Simulation summary

| Crystal | Symmetry | Case | Method | Remark | Result |
|---|---|---|---|---|---|
| single Ag atom on freestanding pristine monolayer 1T-HfSe2 | - | - | HSE06+rVV10 on r2SCAN+rVV10 geometries | the same calculation in r2SCAN+rVV10 missed its lab check | E_ads at the most favorable site, referenced to the isolated atom, positive for binding 1.42 eV |
| the gas-phase dissociative electron attachment e⁻ + SOBr2 → SBr2⁻ + O | - | - | ωB97M-V//ωB97X-D3(BJ) | not checked against measurements | thermochemical onset at 0 K 2.00 eV |
| amorphous InGaZnO_x (In/Ga/Zn molar ratio 2/1/1) | - | O atom (bonded to 2 In and 2 Zn; 3.73 Å from the defect) at an O vacancy (charge 0; the missing O was bonded to 3 In and 1 Zn; nearest metals In at 1.8 Å, In at 2.0 Å, Zn at 2.1 Å, In at 2.6 Å and Ga at 3.3 Å) | HSE06 on r2SCAN geometries | such values missed their lab check; a learned potential made the glass | electric quadrupole coupling constant C_Q of the O-17 nucleus -1.64 MHz |
| ZnGaInO4 | P2/m, monoclinic | substitutional Os impurity at the Ga site (Os_Ga), ordered cations, spin moment of 2 μB in the +3 charge state and 1 μB in the +2 charge state | HSE | such values missed their lab check | relaxation energy in charge state +3, from the equilibrium geometry of charge state +2 0.94 eV; Huang–Rhys factor for lattice relaxation after the charge-state change +2 → +3, evaluated in charge state +3 26; ħΩ (charge +3, +3/+2 configuration coordinate) 31 meV; relaxation energy in charge state +2, from the equilibrium geometry of charge state +3 0.94 eV; Huang–Rhys factor for lattice relaxation after the charge-state change +3 → +2, evaluated in charge state +2 26; ħΩ (charge +2, +3/+2 configuration coordinate) 31 meV |
| bare Cu(111) | - | reaction RuO4 → RuO3* + O* at a full inhibitor layer of butanoic acid (bound by nPrCOOH → C4H7O2* + ½ H2; 6.1 per nm²), less one molecule per cell,, 1.48 nm² cell, gas at 10 Pa | transition-state theory on r2SCAN+rVV10 | not checked against measurements; from a constrained structure, not a true saddle; the inhibitors move aside, over an unknown barrier; the rate leaves out the wait in a deeper state, so may be far too fast; the top may be a constrained point on the way into the layer; with estimated vibrations | lg(k_rev/s⁻¹), T = 250 °C -8.8; log10 of the probability of reaction per gas-surface collision at 250 °C 0.0 |
| clean Ag(111) | - | ordered monolayer of the phosphonic acid C10H6F17O3P (R-PO(OH)2 → RPO3H* + ½ H2, R = 1H,1H,2H,2H-perfluorodecyl), 2.32 molecules per square nanometre, with 1 in the computational cell | BEEF-vdW on rev-vdW-DF2 geometries | this kind of calculation missed its lab check; such changes were mostly too negative | overlayer-induced change in work function ΔW 0.94 eV |
| the reaction Al(CH3)3* + TaBr5* → Al(CH3)3Br* + TaBr4* on Al-terminated Al3Ta(110) | - | - | rev-vdW-DF2 | this method missed its lab check; close to its periodic image, so may depend on the cell's size; only an estimate, as no saddle converged; further bonds break past the saddle | reaction barrier referenced to the separately adsorbed reactants 0.57 eV |
| MoSi2 | I4/mmm, tetragonal | brittle cleavage parallel to the (103) crystallographic plane, C11b structure, cleaved between layers 2.00 Å apart, both surfaces terminated by Mo and Si | r²SCAN | r2SCAN probably overstates the clean faces' magnetism | rigid decohesion energy at an opening of 1.05 Å 3.577 J/m²; rigid decohesion energy at an opening of 1.4 Å 4.271 J/m²; rigid decohesion energy at an opening of 1.9 Å 4.697 J/m²; rigid decohesion energy at an opening of 2.6 Å 4.925 J/m²; rigid decohesion energy at an opening of 3.6 Å 5.036 J/m²; unrelaxed cleavage energy at full separation 5.076 J/m² |